Computed values

r2SCAN, for the best-conducting or the mean polarisation run on InNb3N4 (Pm-3m) (remark: above a zero of ε1 at 2.94 eV that is too damped to count) finished: lowest plasmon resonance energy (max-conductivity or avg. polarization) = 14.33 eV
r2SCAN, for the best-conducting or the mean polarisation run on YB12 (Fm-3m) finished: lowest plasmon resonance energy (max-conductivity or avg. polarization) = 1.55 eV
r2SCAN, for the best-conducting or the mean polarisation run on Ba4Zn3Ga5 (P-6m2) (remark: above a zero of ε1 at 2.41 eV that is too damped to count) finished: lowest plasmon resonance energy (max-conductivity or avg. polarization) = 9.88 eV
r2SCAN, for the best-conducting or the mean polarisation run on TmCu2Ge2 (I4/mmm), wavelength: 710, thickness: 10 (remark: above a zero of ε1 at 0.82 eV that is too damped to count) finished: lowest plasmon resonance energy (max-conductivity or avg. polarization) = 16.57 eV
r2SCAN, for the best-conducting or the mean polarisation run on Sc5Se4S (R-3m) (remark: above a zero of ε1 at 2.54 eV that is too damped to count) finished: lowest plasmon resonance energy (max-conductivity or avg. polarization) = 18.64 eV
r2SCAN, for the best-conducting or the mean polarisation run on YZr3Ir2 (Fd-3m) (remark: above a zero of ε1 at 0.56 eV that is too damped to count) finished: lowest plasmon resonance energy (max-conductivity or avg. polarization) = 13.55 eV
r2SCAN+rVV10, for the best-conducting or the mean polarisation run on Y2In (P63/mmc) (remark: above a zero of ε1 at 0.28 eV that is too damped to count) finished: lowest plasmon resonance energy (max-conductivity or avg. polarization) = 12.76 eV
r2SCAN, for the best-conducting or the mean polarisation run on Nd2Pd2Ag (P4/mbm) (remark: above a zero of ε1 at 2.70 eV that is too damped to count) finished: lowest plasmon resonance energy (max-conductivity or avg. polarization) = 10.73 eV
r2SCAN, for the best-conducting or the mean polarisation run on Ga8Te (I4/mmm) finished: lowest plasmon resonance energy (max-conductivity or avg. polarization) = 13.65 eV
r2SCAN, for the best-conducting or the mean polarisation run on Zr3S (Cmcm) (remark: above a zero of ε1 at 0.39 eV that is too damped to count) finished: lowest plasmon resonance energy (max-conductivity or avg. polarization) = 7.77 eV
r2SCAN+rVV10, for the best-conducting or the mean polarisation run on Ba4SnSb (I4mm) (remark: above a zero of ε1 at 0.57 eV that is too damped to count) finished: lowest plasmon resonance energy (max-conductivity or avg. polarization) = 8.87 eV
r2SCAN, for the best-conducting or the mean polarisation run on Cr3MnGa2 (P4mm) (remark: above a zero of ε1 at 0.78 eV that is too damped to count) finished: lowest plasmon resonance energy (max-conductivity or avg. polarization) = 15.91 eV